Computed values

Q: What does r²SCAN+rVV10 give for a surface Rh atom (bonded to H and 9 Rh, and to Ge of the adsorbate; 0.1 Å above the adsorbate-free surface's top heavy atom; one of 3 alike) beside reacted GeH4 (split into GeH (on Rh) and 3 × H (on Rh)) on clean Rh(111) (coverage = 1.01/nm2) (remark: other products may be lower)?
A: The Rh-H bond distance is 1.77 angstrom, the Rh-Rh bond length (min) is 2.68 angstrom, the max. Rh-Rh bond distance is 2.75 angstrom and the Rh–Ge bond length to the adsorbate is 2.36 angstrom.

Q: What does DFT (r2SCAN) give for H_i–Sc_Hf in HfZrO4 [Pc] (polar orthorhombic phase, Hf and Zr in alternate (001) planes, charge -2, C1 symmetry, local vibrational mode: the 3rd highest of 3)?
A: The ω_harm is 1089 1/cm and the harmonic vibrational frequency of the deuterated defect (H → D) is 823 1/cm.

Q: What does RPBE + Boltzmann transport give for Au2InGa2 [P63/mmc] (remark: the same calculation in r2SCAN missed its lab check)?
A: The phonon-limited electrical resistivity along a at 295 K is 15.4 μΩ-cm, the electron-phonon resistivity at 295 K along [001] is 27.8 μΩ-cm and the direction-averaged phonon-limited resistivity at 295 K is 18.1 μΩ-cm.

Task: estimate the RPBE result for a lone iridium adatom at a B step on Ir(111) whose edge has tungsten in every second site (remark: the added element's arrangement is assumed).
Answer: step attachment energy at the ascending step edge, relative to the terrace (negative if bound to the step) -1.081 eV

Task: estimate the RPBE//rev-vdW-DF2 result for the reaction W(CH2)* → W* + CH2* on Si-terminated tetragonal WSi2(112).
Answer: activation energy from the adsorbed reactant 1.42 eV

Q: What does RPBE-D3//r²SCAN+rVV10 give for H2S adsorbed on bare β-Si3N4(10-10) (coverage 0.76 per nm², intact) (remark: not checked against measurements)?
A: The electronic adsorption energy ΔE_ads, exothermic negative is -1.06 eV.

Task: estimate the scalar-relativistic PBE0 result for an isolated Cu⁰–Hg⁰ atom pair (lowest-lying state found, classical elastic scattering, repulsive part of the interaction, vs. relative kinetic energy) (remark: not checked against measurements).
Answer: σm at 100 eV 4.70 Å², σm at 300 eV 2.99 Å², σm at 1000 eV 1.68 Å² and σm at 3000 eV 0.940 Å²

Task: estimate the harmonic transition-state theory on optB88-vdW//rev-vdW-DF2 result for adsorbed Ta(CH3)3Cl2 + adsorbed H → adsorbed Ta(CH3)2Cl2 + adsorbed CH4 on Al-terminated Al3Ta(110) (remark: the same calculation in rev-vdW-DF2 missed its lab check on barriers).
Answer: log10 of the reverse rate constant in s⁻¹ at 300 °C, per site at unit coverages -11.1

Task: estimate the harmonic transition-state theory on rev-vdW-DF2 result for the reaction CH* → C* + H* on Si/Ti-terminated C54-TiSi2(131) (axes a < b < c) (remark: this method missed its lab check on barriers; the surface itself rearranges).
Answer: log10 of the reverse rate constant in s⁻¹ at 300 °C, per site at unit coverages 6.1

Task: estimate the transition-state theory on r²SCAN+rVV10 result for the reaction C5H13O2Si* + H2O → C5H14O3Si + H* at a full inhibitor layer of trimethoxy(propyl)silane (bound by Si(nPr)(OMe)3 → SiC5H13O2* + CH2O* + ½ H2; 2.0 per nm²) on clean W(110) (A = 1.48 nm², P = 10 Pa) (remark: this method missed its lab check on layers' densities and losses; a lower path may exist; other bonds change too; the reference surface relaxed to a lower form; with estimated vibrations).
Answer: base-10 logarithm of the Arrhenius A factor for reaction from the adsorbed precursor state in s⁻¹ at 250 °C 13.4 and log10 of the rate constant from the adsorbed state in s⁻¹ at 250 °C 2.3

Q: What does DFT (PBEsol) give for interstitial Si in ZrSi2 [Cmcm] (remark: not checked against measurements)?
A: The effective energy of formation of the defect at 300 °C, stoichiometric crystal is 2.93 eV.

Q: What does DFT (r2SCAN) give for Ga_Y in YAG (Y3Al5O12) [Ia-3d]?
A: The nearest-neighbour distance dNN of Ga (neighbour: O), charge +1 is 1.93 angstrom, the Ga off-site displacement, q = +1 is 0.69 angstrom, the nearest-neighbour distance dNN of Ga (neighbour: O), charge 0 is 2.05 angstrom, the Ga off-site displacement, q = 0 is 0.48 angstrom, the nearest-neighbour distance dNN of Ga (neighbour: O), charge -2 is 2.48 angstrom and the Ga off-site displacement, q = -2 is 0.01 angstrom.

Q: What does rev-vdW-DF2//r²SCAN+rVV10 give for TaCl5 on the Ge(100)-(2×1):Cl surface, one Cl on every dimer atom (molecular adsorption, coverage 0.78 nm⁻²) (remark: not checked against measurements)?
A: The electronic adsorption energy ΔE_ads, exothermic negative is -0.35 eV.

Q: What does DFT (r2SCAN) give for an O atom (bonded to 2 In and 2 Zn; 3.44 Å from the defect) at interstitial H (charge +1; as a hydroxyl; nearest metals Ga at 2.4 Å, Ga at 2.5 Å, Ga at 2.5 Å, Ga at 2.6 Å and Zn at 2.8 Å) in low-density a-InGaZnO4 (ρ = 5.24 g/cm³) (remark: such values missed their lab check; a learned potential made the glass)?
A: The ¹⁷O C_Q is -2.96 MHz and the asymmetry parameter of the nuclear quadrupole interaction is 0.31.

Q: What does rev-vdW-DF2 give for COH adsorbed on the Al/Co termination of CoAl(110) (remark: this method missed its lab check)?
A: The E_f [CH4(g)/H2O(g)/H2(g) reference] is 0.99 eV.

Task: estimate the DFT (r2SCAN) result for H trapped at a vacancy in Cu [Fm-3m] (H next to 5 Cu).
Answer: binding energy Eb between the vacancy and the H interstitial (zero-point vibrations omitted, positive if binding is favourable) 0.29 eV and vacancy trapping energy of interstitial hydrogen with zero-point correction (positive when trapping is favorable) 0.29 eV

Q: What does ωB97M-V/SMD//B3LYP-D4 give for the scission of the Si-N bond of Si(NHSiH3)2(NH2)-NHSiH3 (a Si3N4 model cluster) by OH⁻ in aqueous solution (plus 3 explicit H2O, etchant conc. 1 M, proceeding associatively) (remark: this method missed its lab check)?
A: The E_elec(RC) rel. to isolated reactants is -36.6 kJ mol⁻¹, the TS1 electronic energy relative to the free reactants (Si-O bond forms) is -19.0 kJ mol⁻¹, the electronic energy change from the separated reactants to the first intermediate (adduct) is -55.9 kJ mol⁻¹, the electronic energy change from the isolated reactants to transition state 2 (hydrogen transfer) is -22.9 kJ mol⁻¹, the electronic energy ΔE of intermediate 2 (adduct) referenced to the free reactants is -34.3 kJ mol⁻¹ and the electronic energy change from the separated reactants to transition state 3 (Si-N bond dissociation) is -31.0 kJ mol⁻¹.

Q: What does HISS give for V_O with NH added, near the amorphous Al2O3/amorphous InGaZnO4 interface (z = 0.7 Å into amorphous InGaZnO4, with z = 0 at interface 2) (remark: one site in one model; a metastable level in HSE06; the same calculation in HSE06 missed its lab check)?
A: The +1/0 CTL referenced to the VBM of amorphous InGaZnO4 is 1.27 eV.

Q: What does r²SCAN+rVV10 give for wurtzite GaN with Gd on 33.3% of the cation sites ((0001) film at +1% biaxial strain, one quasi-random Ga32Gd16N48 cell)?
A: The effective coordination number of Ga is 3.9, the d_mean(Ga), bond length is 1.982 angstrom, the effective coordination number of Gd is 4.1, the d_mean(Gd), bond length is 2.271 angstrom, the effective coordination number of N is 3.5 and the d_mean(N), bond length is 2.030 angstrom.

Task: estimate the PBEsol on r²SCAN+rVV10 geometries result for Y in place of Al at the 180° domain wall on (21-30) in wurtzite AlN (an IDB* with a kink every 2½ cells, whose step moves those kinks, at +2% biaxial strain across the polar axis, charge 0, one defect per 82 Å² of wall) (remark: not checked against measurements).
Answer: defect–domain-wall binding energy (positive = attractive) 0.157 eV and energy difference between the two domains (absolute value) 0.000 eV

Q: What does r²SCAN-D4//ωB97X-D3(BJ) give for gaseous V(CF3)Cl3 (name: trichloro(trifluoromethyl)vanadium) (remark: not checked against measurements)?
A: The ionisation energy (vertical) is 9.11 eV, the first adiabatic ionization energy is 8.96 eV, the electron affinity (vertical) is 3.12 eV, the adiabatic EA is 3.67 eV and the anion VDE is 4.04 eV.

Q: What does r²SCAN+rVV10 give for the reaction Ru(tmm)(CO)3 → C7H5O3Ru* + H* (by C-H scission, with the H going to the surface's N; Ru(tmm)(CO)3 = tricarbonyl(trimethylenemethane)ruthenium) on bare TiN(100) (1.16 nm² cell) (remark: not checked against measurements)?
A: The reaction energy with the products still adsorbed, referenced to the separated reactants is 0.11 eV.

Q: What does hybrid DFT (HSE06) give for interstitial O in amorphous In-Ga-Zn oxide (In:Ga:Zn = 4:2:3) (at a site where it rests at charge 0 as a peroxide ion, with O bonded to Ga at 1.89 Å, Zn at 2.09 Å, and O bonded to Ga at 2.05 Å, Zn at 2.25 Å, In at 2.40 Å) (remark: a learned potential made the glass; not checked against measurements, and a related check on crystals missed; the RPA puts such levels lower in energy; one site in one model)?
A: The (0/2−) transition level below the conduction band is 0.55 eV.

Task: estimate the scalar-relativistic ωB97M-V result for an isolated C⁰–La⁰ atom pair (lowest electronic state found, relative to the separated-atom limit) (remark: not checked against measurements).
Answer: interatomic potential at 0.45 Å 932.7 eV, interatomic potential at 0.5 Å 688.6 eV, interatomic potential at 0.6 Å 391.8 eV, interatomic potential at 0.7 Å 236.7 eV, interatomic potential at 0.8 Å 148.3 eV and interatomic potential at 0.9 Å 92.53 eV

Task: estimate the DFT (r2SCAN) result for Ga2O3 [C2/m] (β-gallia-type structure, axes b < c < a, β = 104°, in hydrostatic tension) (remark: not checked against measurements; approximate; only a few wavevectors were tested).
Answer: critical true stress σc (elastic instability occurs first) 15.4 GPa and mean linear strain ε_eng at first instability 3.6 %

Q: What does ωB97M-V//ωB97X-D3(BJ) give for the gas-phase ion-pair formation e⁻ + In(CF3) → In⁺ + CF3⁻ + e⁻ (remark: not checked against measurements)?
A: The thermochemical onset at 0 K is 6.43 eV.

Task: estimate the r²SCAN+rVV10 result for the reaction O-H* + SiMe3(NMe2) → O-SiMe3* + HNMe2 (SiMe3(NMe2) = (dimethylamino)trimethylsilane) on hydroxylated rutile SnO2(110), with 4.7 terminal OH and 4.7 bridging OH per nm² (A = 1.29 nm² per cell) (remark: this method missed its lab check on barriers; a lower path may exist; a lower, reacted state exists; sensitive to the slab's thickness).
Answer: Ea from the adsorbed state 0.72 eV

Q: What does r²SCAN+rVV10 give for CHF3 on O-precovered Ru(0001) (quarter monolayer, hcp hollows, 2×2 periodicity) (molecular adsorption, coverage 0.99 nm⁻²)?
A: The adsorption-induced deformation energy of the surface is 0.01 eV, the deformation energy of the adsorbate is 0.03 eV, the adsorbate-slab interaction energy, excluding deformation energies is -0.47 eV, the E_ads,nl (nonlocal dispersion part of the adsorption energy) is -0.23 eV, the ΔZPVE upon adsorption is 0.01 eV and the top harmonic vibrational wavenumber of the adsorbate is 3128 1/cm.

Task: estimate the PBE0-D3(BJ)//ωB97X-D3(BJ) result for gaseous TeI2 (name: tellurium diiodide) (remark: not checked against measurements).
Answer: ionisation energy (vertical) 8.04 eV, first adiabatic ionization energy 8.08 eV and adiabatic EA 2.70 eV

Task: estimate the r²SCAN+rVV10 result for polar orthorhombic (Pca21) Hf0.5Zr0.5O2 with Ge on 6.25% of the cation sites and uncompensated vacancies on 3.12% of the O sites (stress-free, one quasi-random Hf15Zr15Ge2O62 cell, single domain, axis 1 the long one and 3 along the polarization as counted from fluorite) (remark: not checked against measurements; functionals disagree widely).
Answer: piezoelectric stress constant e33 -2.07 C m⁻²

Task: estimate the DFT (r2SCAN) result for an O atom (bonded to 1 In and 2 Ga; 3.22 Å from the defect) at interstitial H (charge +1; as a hydroxyl; nearest metals Ga at 2.3 Å, Zn at 2.5 Å, Zn at 2.9 Å, In at 3.0 Å and In at 3.1 Å) in amorphous In-Ga-Zn-O (In:Ga:Zn = 2:2:1) (remark: not checked against measurements; a learned potential made the glass; without the cell's charged background, about 0.2 eV higher per unit of positive charge; with the core hole its sign may differ).
Answer: O 1s binding energy shift in the initial-state approximation, relative to the O mean in the pristine film -0.21 eV and initial-state contribution to the O 1s binding energy shift, referenced to the same atom with no defect present 0.03 eV

Q: What does DFT (r2SCAN) give for a Zn atom (bonded to 4 O; 2.49 Å from the defect) at an O vacancy holding one H (charge +1; as H on metal; the missing O was bonded to 2 Ga and 1 Zn; nearest metals Zn at 1.9 Å, Ga at 2.1 Å, Ga at 2.2 Å, Ga at 3.2 Å and Zn at 3.2 Å) in amorphous gallium zinc oxide with an atomic Ga:Zn ratio of 1:1 (remark: not checked against measurements; a learned potential made the glass; without the cell's charged background, about 0.2 eV higher per unit of positive charge; with the core hole its sign may differ)?
A: The Zn 1s binding energy shift in the initial-state approximation, relative to the Zn mean in the pristine film is 0.36 eV and the initial-state contribution to the Zn 1s binding energy shift, referenced to the same atom with no defect present is -0.18 eV.